formula; space group; case; experimental value; method; remark; result
Zn and Ti co-doped wurtzite AlN (25% and 25% of cation sites, respectively); -; zero external stress, single Al₂₄Zn₁₂Ti₁₂N₄₈ SQS cell, concerted ferroelectric switching via layered hexagonal geometry; -; r2SCAN+rVV10; "this method missed its lab check; real films switch at far lower fields"; "Ec,int from the path's maximum slope, forward direction 15.8 MV/cm; homogeneous-switching coercive field from the path's steepest slope, backward 14.9 MV/cm"
Pca2_1 HfO₂ (100) slab in vacuum (4 cation layers); -; polar axis along c, 2 H₂O adsorbed on each surface per 25 Å² cell; -; r2SCAN+rVV10; not checked against measurements; "E_rel w.r.t. monoclinic P21/c bulk and H₂O(g) at 0 K 26.2 meV per cation; polymorph energy of the bulk from which the slab was cut, measured from the monoclinic (P21/c) bulk 44.8 meV per cation"
R3m phase of InGaZnO₄ with germanium impurities occupying 6.25% of the indium lattice sites (7.7×10²⁰ per cm³); -; ordered uncharged dopants in a crystal with separate gallium and zinc layers, r2SCAN-optimized lattice of the undoped material, spin-orbit effects ignored; -; TASK on r2SCAN geometries; not checked against measurements; "shift of the valence band maximum on doping, referenced to the host atomic cores 0.004 eV; unfolded weight at the valence band edge Ev 99 %; atom-projected weight of Ge at the valence band edge EV 0.0 %; change in CBM energy due to doping, with the host atom cores as reference -0.134 eV; unfolded spectral weight of the conduction band minimum 98 %; percentage contribution of germanium to the conduction band minimum (CBM) 2.7 %"
hexagonal Sn₃CuZr₅; P6₃/mcm; geometry optimized at the r²SCAN level; -; PBEsol; -; Fermi velocity averaged over the Fermi surface 2.72 ×10⁵ m/s
the transition state in the aqueous cleavage of the Mo-O bond of MoO2(OH)-OMoO2OH (a cluster model of MoO3) by acid hydrolysis with H3O⁺; -; "3 further explicit waters, etchant at 1 mol/L, hydrolysis; at this point: Mo-O breaks"; -; ωB97M-V/SMD//B3LYP-D4; -; "Wiberg bond order (WBO) of the molybdenum–oxygen bond to the leaving group 0.04; IAO net charge q(Mo) of the central atom 1.97 e; IAO charge on the leaving O -0.64 e"
orthorhombic titanium monoboride; Pnma; -; formation enthalpy = -160.25 kJ/mol (298 K); rev-vdW-DF2; not checked against measurements; ΔEf -0.86 eV per atom
orthorhombic hafnium zirconate; Cmmm; Bi atom occupying a Hf lattice site; -; HSE06; -; "nearest-neighbour distance dNN of Bi (neighbour: O), charge +1 2.07 Å; displacement of Bi from the lattice site in charge state +1 0.00 Å; nearest-neighbour distance dNN of Bi (neighbour: O), charge -1 2.25 Å; displacement of Bi from the lattice site in charge state -1 0.01 Å"
initially bare Al(111), after adsorbing 14.5 S per nm²; -; removal of one surface atom as Al(g), 0.83 nm² cell; -; RPBE//r2SCAN+rVV10; "not checked against measurements; a rebuilt layer, which a real surface needn't reach; an upper bound"; removal energy at the easiest site found, with any ligands taken from the surface 3.29 eV
Si(100)-(2×1), with one OH and one H on each dimer, and every OH on the same side of the row; -; recoil ejection of H from the surface, single trajectory, topmost H bonded to 1 surface O atom and given 5.482 eV of kinetic energy along the outward normal, 1.18 nm² supercell, T = 0 K; -; r2SCAN molecular dynamics; -; "maximum attractive force on the departing H atom 5.36 eV/Å; upward displacement of the H atom at maximum force 0.62 Å; outgoing angle θ_out measured from the normal as the H gets clear of the surface 60 °; E_kin,∥(H) on clearing the surface 0.53 eV; kinetic energy Ek of the slab as the hydrogen atom comes free of the surface 0.28 eV; maximum displacement magnitude among slab atoms when the H recoil has just cleared the surface 0.24 Å"
2×1-reconstructed Si(001) with rebonded SB steps, otherwise H-terminated; -; reaction CH3* + H* → CH4(g) (recombinative desorption) at the two atoms of the upper terrace's last dimer (Ge-CH3 and Ge-H), 4.73 nm² simulation cell; -; r2SCAN+rVV10; this method missed its lab check on barriers; "energy barrier 2.36 eV; Ea,rev (from adsorbed products) 1.42 eV"
gaseous BiH2; -; name: bismuth dihydride; -; ωB97M-V without VV10//ωB97X-D3(BJ); not checked against measurements; mean static electronic polarizability ⟨α⟩ 7.54 Å^3
MoO₂I₂(g) + 2 SiH₄(g) → Mo(s) + 2 SiO(g) + 3 H₂(g) + 2 HI(g); -; -; -; r2SCAN+rVV10//rev-vdW-DF2; this method missed its lab check, putting depositions too far uphill; "electronic reaction energy ΔEr 3.92 eV; reaction free energy at 200 °C with each gas at 1 bar 1.27 eV; reaction free energy at 300 °C with each gas at 1 bar 0.77 eV; reaction free energy at 400 °C with each gas at 1 bar 0.26 eV"
amorphous InGaZnO₄; -; "Ga atom (bonded to 5 O; 2.31 Å from the defect) at interstitial H (charge -1; as a hydroxyl; nearest metals Zn at 2.3 Å, Ga at 2.3 Å, Ga at 2.5 Å, Ga at 2.6 Å and Zn at 2.9 Å)"; -; HSE06 on r2SCAN geometries; "such values missed their lab check; a learned potential made the glass; it may ionize in a larger cell; metals trap two of the electrons, and in HSE06 such forms are almost never as stable as charge +1"; C_Q(⁷¹Ga) -22.6 MHz
gas-phase dissociative electron attachment e⁻ + AlHMe2 → AlMe2⁻ + H; -; -; -; r2SCAN-D4//ωB97X-D3(BJ); not checked against measurements; 0 K thermochemical limit for the reaction 2.73 eV
the gas-phase dissociative ionization e⁻ + AlH(AsH3) → AlH + AsH3⁺ + 2 e⁻; -; -; -; ωB97M-V//ωB97X-D3(BJ); "not checked against measurements; the neutral has a lower form"; 0 K thermochemical limit for the reaction 9.85 eV
the gas-phase oxygen transfer Ru(PhEt) + N2O → RuO(PhEt) + N2; -; PhEt: ethylbenzene; -; PW6B95-D3(BJ)//ωB97X-D3(BJ) (ωB97X-V for some structures); "the same calculation in ωB97M-V missed its lab check on activation energies; a lower saddle may exist"; enthalpy change from the isolated reactants to the transition state of step 2 of 2 on the S = 1 surface at 298 K -71.0 kJ mol⁻¹
SiCl₂F₂_ads → SiCl₂F_ads + F_ads on silicon-terminated TaSi₂(101̄2); -; -; -; r2SCAN+rVV10//rev-vdW-DF2; "the same calculation in rev-vdW-DF2 missed its lab check; the saddle is mainly another motion than the bond's breaking"; "activation energy from the adsorbed reactant 0.73 eV; Ea,app (from the gas-phase reactant) 0.38 eV"
C15 W₂Hf; -; geometry optimized at the r²SCAN level; -; HSE06 + Boltzmann transport with a constant relaxation time; "the same calculation in r2SCAN missed its lab check on Hall coefficients for a constant mean free path; the mean Hall coefficient's sign depends on the scattering that is assumed"; ordinary Hall coefficient R0 in the weak-field limit at 295 K (negative for electron-like carriers) 0.580 ×10⁻¹⁰ m³/C
S-doped Σ9 (221)[11̄0] symmetric tilt grain boundary of fcc Cu; -; substitutional at the most open Cu site, one solute per 0.77 nm²; -; r²SCAN; this method missed its lab check; segregation energy from substitutional solution in bulk copper (negative when the solute is bound) -0.57 eV
amorphous SiO₂ with 4.1 OH per 100 Å² of surface; -; "reaction [C6H14Si]H* + RuO4 → [C6H14Si]ORuO2(OH)* at a full inhibitor layer of butyl(dimethylamino)dimethylsilane (bound by SiMe2(nBu)(NMe2) + H* → SiC6H15* + C2H7N; 2.1 per nm²), 1.45 nm² periodic slab model"; -; r2SCAN+rVV10; "not checked against measurements; one patch of a glass that a learned potential made; the slab has a lower form"; "transition-state energy relative to the separated reactants 0.49 eV; energy barrier with respect to the adsorbed state 1.09 eV; ΔE_rxn (separated reactants → adsorbed products) -1.21 eV"
gas-phase dissociative electron attachment e⁻ + Sr(allyl)2 → Sr(allyl) + allyl⁻; -; -; -; CCSD(T)//ωB97X-D3(BJ); not checked against measurements; 0 K thermochemical limit for the reaction 1.93 eV
4H-SiC; P63mc; interstitial Ir, net spin 1 μB at charge +2 and 0 μB at charge +1, in a metastable form at charge +2; -; DD-r2SCAN; "one charge is never the lowest (negative U); such values missed their lab check"; "vertical optical emission energy, conduction band to defect, charge +2 before capture 2.58 eV; vertical photoionisation energy for electron release from charge state +1 3.46 eV; vertical photoionisation energy for hole release from charge state +2 0.92 eV"
polar orthorhombic (Pca2_1) Hf₀.₅Zr₀.₅O₂, Ge on 6.25% of cation sites, uncompensated O vacancies on 1.56% of O sites; -; unstressed, one Hf₁₅Zr₁₅Ge₂O₆₃ SQS, uniform polarization inversion, polar → tetragonal → reversed polar; -; PBEsol; "the same calculation in r2SCAN+rVV10 missed its lab check; the tetragonal structure is distorted; real films switch at far lower fields"; "Ec,int from the path's maximum slope, forward direction 11.8 MV/cm; homogeneous-switching coercive field from the path's steepest slope, backward 7.3 MV/cm"
gas-phase dissociation SnCl3(dmae) → SnCl3 + dmae; -; dmae: 2-dimethylaminoethoxo; -; r2SCAN-D4//ωB97X-D3(BJ); not checked against measurements; BDE(0 K) 3.29 eV